DFT results

3R β-CuCNS, point defect Se$_{S}$, 1 out of 8 by GGA-PBEsol → substitution energy E$_{sub}$ 0.59 eV
ZnAl2O4 spinel (Fd-3m), Cr substituting for Al, 1 in 8 by r²SCAN+rVV10 → substitution energy E$_{sub}$ 2.24 eV
V5BGe3 (P63/mcm), Ti substituting for V (8-fold site), 1 in 20 by PET-OMat-S (machine-learned potential) → substitution energy E$_{sub}$ -0.41 eV
VPd$_{2}$Cu (No. 69), point defect Mn$_{V}$, 1 out of 8 by BEEF-vdW (remark: doubtful: it includes the strain energy of another functional's geometry) → substitution energy E$_{sub}$ -0.20 eV
I6PdRb2 (#225), substitutional barium impurity at the rubidium site (Ba_Rb), 1 in 8 by GGA-PBEsol (remark: doubtful) → substitution energy E$_{sub}$ -2.57 eV
tetragonal LaNbO$_{4}$, point defect Re$_{Nb}$, 1 out of 8 by vdW-DF2 (remark: doubtful: it includes the strain energy of another functional's geometry) → substitution energy E$_{sub}$ 5.28 eV
La$_{2}$Pt$_{3}$GaSi$_{4}$ (No. 21), point defect Lu$_{La}$, 1 out of 6 by PET-OMAD-S (machine-learned potential) → substitution energy E$_{sub}$ 0.88 eV
RbK4CuO2Se (P4/mmm, #123), substitutional Cs impurity at the Rb site, 1 in 4 by MACE-MPA-0 (machine-learned potential) → substitution energy E$_{sub}$ 0.12 eV
In2GaTe2Se (C2), Cl substituting for Se, 1 in 5 by PET-MAD-S 1.6 (machine-learned potential) → substitution energy E$_{sub}$ -0.32 eV
YB$_{4}$ (No. 127), point defect Cd$_{Y}$, 1 out of 8 by BEEF-vdW (remark: doubtful: it includes the strain energy of another functional's geometry) → substitution energy E$_{sub}$ 4.82 eV
NbRh$_{2}$Al$_{3}$ (No. 123), point defect Hg$_{Al}$ (8-fold site), 1 out of 12 by HSE → substitution energy E$_{sub}$ 3.23 eV
MgYAu$_{2}$ (No. 194), point defect Pb$_{Mg}$, 1 out of 8 by r²SCAN+SOC → substitution energy E$_{sub}$ 0.68 eV